When Bi2ZnO4 (I222) is calculated with DFT (r2SCAN), the energy separation between the highest and second-highest valence bands at the VBM k-point is 0.24 eV, the minimum CB to CB+1 separation ΔE_min around the CBM is 0.01 eV and the minimum splitting between the top two valence bands near the VBM is 0.09 eV. We ran DFT (r2SCAN) on Y2Os3Be (P63/mmc) and found that its solar absorption efficiency of a flat surface is 38 %, its −ε′/ε″ (450 nm) is 0.01, its reflectivity at 450 nm is 56 % and its variation of reflectance R with polarisation at 450 nm is 8 points. When CaMgNH (P3m1) (gap: G0W0) is calculated with the Bethe-Salpeter equation (on r2SCAN's bands, from G0W0's gap), the theoretical energy of the lowest optically active exciton (with Eg from G0W0) is 3.73 eV. We ran r2SCAN+rVV10 on NaSr4TlN2 (R-3m) and found that its ρ is 4.30 g/cm³, its decomposition energy ΔEd (compound minus competing phases) is 17 meV per atom, its cohesive energy Ec is 3.19 eV/atom and its density of states at the Fermi energy is 0.29 per eV per atom. In the lab, CsIO3 (phase not stated) shows a formation enthalpy of -525.9 kJ/mol (298 K). We ran r2SCAN+rVV10 on CsIO3 (Pm-3m) and found that its ΔHf is -0.7 eV/atom. When WO3 (phase not stated) is measured, the band gap is 2.8 eV (indirect, approximate). When WO3 (P2_1/c) is calculated with hybrid DFT (HSE06), the theoretical energy gap is 3.1 eV. When K4S3Cl2 (Cmc21) is calculated with DFT (r2SCAN), the clamped-ion permittivity ε∞ computed with the r2SCAN functional is 3.02. When ThPd2Ge2 (I4/mmm) is calculated with DFT-PBEsol, the phonon-limited temperature coefficient of resistivity α (300 K) is 0.35 % per K. We ran DFT-PBEsol on TaSiTe (P4/nmm) and found that its atomic volume is 21 Å³ per atom. When SiS4 (I4_1/amd) (gap: HSE06, wavelength: 589, thickness: 500) is calculated with r2SCAN+rVV10 with independent particles and HSE06's gap, the electronic contribution to the relative permittivity at the independent-particle level is 4.56. We ran r2SCAN+rVV10 on ZnThN2 (Cmc21) and found that its theoretical energy gap is 1.6 eV. When Li2CaTiO4 (Pmn2_1) is calculated with DFT (r2SCAN), the ρ is 2.92 g/cm³, the decomposition energy ΔEd (compound minus competing phases) is 31 meV per atom and the cohesive energy Ec is 5.59 eV/atom. We ran r2SCAN+D4 on VO(OH) (Pmn21) and found that its net magnetic moment μ is 0.5 μ_B/atom. When Dion–Jacobson CsBiNb2O7 is calculated with hybrid DFT (HSE06), the static dielectric constant is 24. We ran DFT (r2SCAN) on L12 FePd3 and found that its √⟨v_F²⟩ is 6.22 10⁵ m/s and its difference in squared plasma frequency (majority spin minus minority spin) is 20.7 eV². When SrBeO2 (R-3c) is calculated with DFT (r2SCAN), the maximum eigenvalue of the hole effective-mass tensor is 4.39 m_e, the energy separation between the highest and second-highest valence bands at the VBM k-point is 0.00 eV, the minimum CB to CB+1 separation ΔE_min around the CBM is 1.57 eV, the minimum splitting between the top two valence bands near the VBM is 0.00 eV, the absolute CBM offset between spin channels is 0.00 eV and the energy separation between the VBM and the opposite-spin valence band edge is 0.00 eV.